[perturbation theory (r2SCAN)] PdS2 in C2/c, temperature: 600, bands: hse06, carriers: electrons, doping: 19: high-frequency dielectric constant used as input to AMSET = 17.5
[perturbation theory (r2SCAN)] AuGa2LiTe4 in I-4, tetragonal: high-frequency dielectric constant used as input to AMSET = 9.6
[perturbation theory (r2SCAN)] Ag2AlBO4 in I-4: high-frequency dielectric constant used as input to AMSET = 4.2
[perturbation theory (r2SCAN)] B20 OsSi, temperature: 600, bands: hse06, carriers: holes, doping: 19: high-frequency dielectric constant used as input to AMSET = 21.0
[perturbation theory (r2SCAN)] IrRhS3 in R-3, rhombohedral, temperature: 600, bands: hse06, carriers: electrons, doping: 19: high-frequency dielectric constant used as input to AMSET = 18.4
[perturbation theory (r2SCAN)] CuIrLiRhSn2Zr2 in R3m, rhombohedral, temperature: 600, bands: hse06, carriers: holes, doping: 19: high-frequency dielectric constant used as input to AMSET = 21.4
[perturbation theory (r2SCAN)] In2GaAlSiTe4 in P1: high-frequency dielectric constant used as input to AMSET = 9.4
[perturbation theory (r2SCAN)] NaTl6In7S14 in R-3, temperature: 600, bands: hse06, carriers: electrons, doping: 19: high-frequency dielectric constant used as input to AMSET = 8.4
[perturbation theory (r2SCAN)] HgSSeZn in R3m, rhombohedral: high-frequency dielectric constant used as input to AMSET = 7.9
[perturbation theory (r2SCAN)] zinc-blende GaSb in F-43m, cubic, temperature: 600, bands: hse06, carriers: electrons, doping: 19: high-frequency dielectric constant used as input to AMSET = 15.6
[perturbation theory (r2SCAN)] As2CuLuZn in P3m1, trigonal, temperature: 900, bands: hse06, carriers: holes, doping: 19: high-frequency dielectric constant used as input to AMSET = 16.4
[perturbation theory (r2SCAN)] NaBiTeSe in R3m, temperature: 900, bands: hse06, carriers: holes, doping: 19: high-frequency dielectric constant used as input to AMSET = 10.6
[perturbation theory (r2SCAN)] Y3Au3Sb4 in I-43d, temperature: 300, bands: hse06, carriers: electrons, doping: 19: high-frequency dielectric constant used as input to AMSET = 22.6
[perturbation theory (r2SCAN)] Cd2O8Te3 in P1, triclinic: high-frequency dielectric constant used as input to AMSET = 3.7
[perturbation theory (r2SCAN)] Ba2GeP4 in I-42d, temperature: 600, bands: hse06, carriers: electrons, doping: 19: high-frequency dielectric constant used as input to AMSET = 9.2
[perturbation theory (r2SCAN)] AsCdP in P4_12_12, tetragonal, temperature: 600, bands: hse06, carriers: electrons, doping: 19: high-frequency dielectric constant used as input to AMSET = 9.5
[perturbation theory (r2SCAN)] SiTe2 in I-42d, tetragonal, temperature: 900, bands: hse06, carriers: electrons, doping: 19: high-frequency dielectric constant used as input to AMSET = 7.6
[perturbation theory (r2SCAN)] Ag2HgSiTe4 in I-4, tetragonal, temperature: 600, bands: hse06, carriers: electrons, doping: 19: high-frequency dielectric constant used as input to AMSET = 10.8
[perturbation theory (r2SCAN)] P4Ru in P2_1/c, monoclinic, temperature: 600, bands: hse06, carriers: holes, doping: 19: high-frequency dielectric constant used as input to AMSET = 15.6
[perturbation theory (r2SCAN)] Ga2Te5 in I4/m, tetragonal, temperature: 600, bands: hse06, carriers: holes, doping: 19: high-frequency dielectric constant used as input to AMSET = 13.1
[perturbation theory (r2SCAN)] Ag2CdGeS4 in Pmn21, temperature: 900, bands: hse06, carriers: holes, doping: 19: high-frequency dielectric constant used as input to AMSET = 6.3
[perturbation theory (r2SCAN)] Au3Sb3Sc2 in Imm2, orthorhombic, temperature: 300, bands: hse06, carriers: holes, doping: 19: high-frequency dielectric constant used as input to AMSET = 21.5
[perturbation theory (r2SCAN)] Ag2CdSnSe4 in I-4, temperature: 300, bands: hse06, carriers: holes, doping: 19: high-frequency dielectric constant used as input to AMSET = 9.0
[perturbation theory (r2SCAN)] BrClNa2Rb2Sb2Sn2 in P-3m1, trigonal: high-frequency dielectric constant used as input to AMSET = 7.0